{"formula": "ordered Sn0.6Si0.4", "sg": "I41/amd, #141", "xc": "r2SCAN", "min. optical phonon freq. at Γ (imag. as negative) [1/cm]": 40.24}
{"formula": "ordered Tl2Sb0.5P0.5Bi", "sg": "I-4, #82", "case": "constrained to the In4SbPBi2 lattice", "xc": "r2SCAN", "remark": "without LO-TO splitting", "highest-frequency Γ mode without LO–TO splitting [1/cm]": 280}
{"formula": "GaTeCl", "sg": "P21/m, #11", "xc": "optPBE-vdW", "min. optical phonon freq. at Γ (imag. as negative) [1/cm]": 46.16}
{"formula": "YScCu2O2Se2", "sg": "P4mm, #99", "xc": "r2SCAN", "remark": "without LO-TO splitting", "highest-frequency Γ mode without LO–TO splitting [1/cm]": 543}
{"formula": "NiTe", "sg": "R-3m, #166", "xc": "HSE06+D3(BJ)", "min. optical phonon freq. at Γ (imag. as negative) [1/cm]": 91.70}
{"formula": "TiRhCu2Al8", "sg": "P422, #89", "xc": "PBEsol", "min. optical phonon freq. at Γ (imag. as negative) [1/cm]": 82.36, "basal-plane ρe-ph at 300 K [μΩ cm]": 112.4, "c-axis ρe-ph at 300 K [μΩ cm]": 52.06, "λ": 1.060, "mean free path le of conduction electrons at 300 K [nm]": 2.235}
{"formula": "ScIr3B2", "sg": "P6/mmm", "xc": "HSE06", "volume per atom [Å³ per atom]": 12.7}
{"formula": "GaBP2", "sg": "Cm", "xc": "r2SCAN+D3(BJ)", "remark": "doubtful: it includes the strain energy of another functional's geometry", "E_mix (ref. BP and GaP, both P63mc) [meV atom⁻¹]": 245.1}
{"formula": "BaAgO2", "sg": "Cmmm, #65", "case": "constrained to the SrAgO2 lattice", "xc": "r2SCAN", "near-Fermi-level density of states (DOS, window half-width ≈ 0.2 eV) [states/eV per atom]": 0.364}
{"formula": "ordered ZrS1.5Se0.5", "sg": "Pm, #6", "xc": "rVV10", "min. optical phonon freq. at Γ (imag. as negative) [1/cm]": 64.02}
{"formula": "Sn3GeO8", "sg": "P-4m2", "case": "at 2.5 GPa", "xc": "rigid-ion Morse (force field)", "remark": "without LO-TO splitting", "highest-frequency Γ mode without LO–TO splitting [1/cm]": 848}
{"formula": "ordered CaGa2Se2.5S1.5", "sg": "P1, #1", "xc": "HSE06", "calculated band gap [eV]": 3.06}
{"formula": "ordered Ta0.5Nb0.5Zn", "sg": "P4/mmm, #123", "xc": "HSE12s", "remark": "doubtful", "average band velocity magnitude at EF [10⁵ m/s]": 7.042}
{"formula": "In3Ga3SeS2Te3", "sg": "P1, #1", "xc": "rVV10", "ΔEf [eV atom⁻¹]": -0.41}
{"formula": "ScIn2N3", "sg": "P-3m1, #164", "case": "-1% isotropic strain within the (0001) plane", "xc": "HSE06", "calculated Eg (direct) [eV]": 2.272}
{"formula": "Cd2Zn3SSe4", "sg": "R3m", "case": "-1.5% biaxial strain in the (11-20) plane", "xc": "HSE06", "calculated band gap [eV]": 1.84}